Formula & Case & Functional & Remark & Segregation energy from its most stable site in bulk CuAl2 (negative if bound) [eV] \\
\hline
C at an interstitial site of the asymmetric 31° (-5 -3 4)/(-3 2 1) grain boundary in θ-CuAl2 & number 86 of 95 candidate sites, most stable first, ranked by a machine-learned force field, solute areal density 0.91 nm⁻² & DFT (r2SCAN) & not checked against measurements & 0.96 \\